Q: What does r2SCAN+rVV10 give for MgF2(100) (P42/mnm) grown on SiO2(01-11) (P3221)?
A: The minimum atom–atom distance between film and substrate is 1.62 Å.

Q: What does r2SCAN+rVV10 give for Ti-ended Ti3AlC2(0001) (312 MAX structure) covered by Cd(0001)?
A: The work of separation W_sep is 3.06 J m-2, the W_adh (upper limit 2 × metal surface energy) is 0.92 J m-2, the equilibrium wetting angle θeq is 0 degrees and the interfacial spacing d is 2.43 Å.

Q: What does r2SCAN with HSE06 band edges give for Ti3Ga/BeTe(001) (remark: this method failed its lab check)?
A: The n-type barrier height is 1.75 eV and the p-type barrier height is 0.66 eV.

Q: What does r2SCAN meta-GGA give for the largely disordered Ca3Ir/a-ZrO2 interface, interfacial oxygen 4.5 nm⁻² (remark: a learned potential made the glass; this method failed its lab check)?
A: The effective work function is 3.584 eV.

Q: What does r2SCAN+rVV10 give for P-4m2 HgCdTe2(100) [zincblende (110)] on F-43m GaP(110)?
A: The work of separation W_sep is 0.65 J m-2, the minimum atom–atom distance between film and substrate is 2.42 Å and the interface dipole is -0.37 eV.

Q: What does r2SCAN+rVV10 with HSE06 band edges give for the Ir(100)/1L-ZrNCl contact (remark: this method failed a lab check: a barrier's change between two contacts, against spectra)?
A: The n-type barrier height is 0.453 eV and the p-type barrier height is 2.428 eV.

Q: What does r2SCAN+rVV10 give for Ti(0001) on TiSi2(111) (C54 structure)?
A: The interfacial spacing d is 1.54 Å.

Task: estimate the HSE06 + SOC result for an In0.25Ga0.75P0.1875Sb0.8125/In0.9375Ga0.0625P0.3125Sb0.6875 heterostructure on a (001) Al0.9375Ga0.0625Sb substrate.
Answer: valence band step from In0.9375Ga0.0625P0.3125Sb0.6875 to In0.25Ga0.75P0.1875Sb0.8125 -0.014 eV and calculated band gap Eg of In0.25Ga0.75P0.1875Sb0.8125 0.368 eV

Q: What does r2SCAN with HSE06 band edges give for TiC/AlGaSb2(001) (remark: this method failed a lab check: a barrier's change between two contacts on one III–V crystal; this method failed a lab check: a barrier's change between two nitrides or other such compounds on Si or Ge)?
A: The n-type barrier height is 0.36 eV and the p-type barrier height is 0.49 eV.

Q: What does r2SCAN+rVV10 with HSE06 band edges give for the ZrN(100)/1L-GeS contact (remark: the sheet didn't stay whole; this method failed a lab check: a barrier's change between two contacts, against spectra)?
A: The n-type barrier height is 0.365 eV and the p-type barrier height is 2.035 eV.

Task: estimate the r2SCAN+rVV10 result for C(0001) (P63/mmc) grown on AlF3(0001) (R-3c).
Answer: minimum atom–atom distance between film and substrate 3.02 Å and interface dipole -0.17 eV

Task: estimate the r2SCAN+rVV10 with HSE06 band edges result for the YF3(010) (Pnma)/SnF3(110) (Fm-3m) interface.
Answer: valence band step from SnF3 to YF3 -2.58 eV and conduction band step from SnF3 to YF3 3.76 eV

Q: What does r2SCAN meta-GGA give for the crystalline Ru3Rh/a-ZrO2 interface, interfacial oxygen 2 nm⁻² (remark: a learned potential made the glass; this method failed its lab check)?
A: The effective work function is 4.899 eV.

Task: estimate the r2SCAN with HSE06 band edges result for the crystalline NbTi/a-ZrO2 interface, interfacial oxygen 7 nm⁻² (remark: a learned potential made the glass; doubtful).
Answer: p-type barrier height 4.147 eV

Q: What does HSE06 + SOC give for Al0.1875Ga0.8125N/In0.125Al0.4375Ga0.4375N on GaN(0001) (remark: this method failed a lab check: barrier for holes)?
A: The valence band step from In0.125Al0.4375Ga0.4375N to Al0.1875Ga0.8125N is 0.057 eV.

Task: estimate the r2SCAN+rVV10 with HSE06 band edges result for a Pt3Te4(0001) (R-3m)/MgCN2(01-12) (R-3m) Schottky contact (remark: this method failed a lab check: a barrier's change between two metals on one substrate).
Answer: n-type barrier height 3.59 eV and p-type barrier height 1.44 eV

Q: What does r2SCAN+rVV10 give for P-62m Pt2Ge(10-10) on Fm-3m CsF(110)?
A: The minimum atom–atom distance between film and substrate is 1.91 Å and the interface dipole is 2.52 eV.

Task: estimate the HSE06 + SOC result for In0.1875Ga0.8125Sb/GaSb on GaSb(001).
Answer: conduction band step from In0.1875Ga0.8125Sb to GaSb 0.099 eV, valence band step from GaSb to In0.1875Ga0.8125Sb 0.065 eV, calculated band gap Eg of In0.1875Ga0.8125Sb 0.425 eV and calculated band gap Eg of GaSb 0.589 eV

Task: estimate the r2SCAN meta-GGA result for the crystalline Ti3ZrC4/a-Al2O3 interface (remark: a learned potential made the glass; this method failed its lab check).
Answer: effective work function 4.697 eV

Task: estimate the HSE06 + SOC result for an InGaP (6.25% In)/Al0.0625Ga0.9375As0.3125P0.6875 heterostructure on a (001) In0.125Ga0.875P substrate.
Answer: conduction band step from In0.0625Ga0.9375P to Al0.0625Ga0.9375As0.3125P0.6875 0.071 eV, valence band step from Al0.0625Ga0.9375As0.3125P0.6875 to In0.0625Ga0.9375P -0.147 eV, calculated band gap Eg of In0.0625Ga0.9375P 2.136 eV and calculated band gap Eg of Al0.0625Ga0.9375As0.3125P0.6875 2.061 eV

Q: What does r2SCAN meta-GGA give for substitutional Se on Ge or Si sites at the Si0.5Ge0.5/Si(001) interface (1.69×10¹⁴ cm⁻²) (remark: the alloy is an ordered stand-in)?
A: The interfacial segregation energy (Si bulk reference) is -0.01 eV, the E(solute at interface) − E(solute in bulk Si0.5Ge0.5) is -0.05 eV and the partition energy in Si0.5Ge0.5 relative to Si is 0.04 eV.

Task: estimate the HSE06 + SOC result for a CdSeTe (50% Te)/Cd0.625Mg0.375Se0.3125Te0.6875 heterostructure on a (001) Zn0.4375Cd0.5625Te substrate.
Answer: conduction band step from CdSe0.5Te0.5 to Cd0.625Mg0.375Se0.3125Te0.6875 0.445 eV, valence band step from Cd0.625Mg0.375Se0.3125Te0.6875 to CdSe0.5Te0.5 0.068 eV, calculated band gap Eg of CdSe0.5Te0.5 1.188 eV and calculated band gap Eg of Cd0.625Mg0.375Se0.3125Te0.6875 1.702 eV

Task: estimate the r2SCAN+rVV10 with HSE06 band edges result for the PbBr2(001) (Pnma)/KLaTe2(0001) (R-3m) interface.
Answer: valence band step from KLaTe2 to PbBr2 -2.99 eV

Task: estimate the r2SCAN+rVV10 result for Sn-ended CaSnO3(010) (orthorhombic perovskite structure) covered by Ru(0001) (remark: this method failed a lab check: a work of adhesion's change between two substrates).
Answer: work of separation W_sep 2.37 J m-2, W_adh (upper limit 2 × metal surface energy) 2.37 J m-2 and equilibrium wetting angle θeq 106 degrees